Computed values

r2SCAN+rVV10 gives the reaction Ga-O + H2O → Ga-OH + H-O of one molecule with one Ga-O bond in InGaZnO$_{4}$ in non-crystalline form (at one 1.87 Å bond picked as typical, with the attacked Ga bonded to 5 O, and the leaving O to 1 Ga, 2 Zn and 1 In at angles of 103°, 106° and 131° to the bond, with the molecule beside it, before it reacts) (remark: a learned potential made the glass; other bonds change too) a Bader charge on Ga at the site of attack of 1.90 e, a QTAIM charge of the leaving O atom of -1.30 e, an AIM charge on the oxygen atom from the reactant molecule of -1.32 e and a Bader charge q(H) of the transferred atom of 0.64 e.